Simulation summary

1. rhombohedral Fe2 Se3 (space group R-3), FM state: OFR2 net spin moment 0.40 μB/atom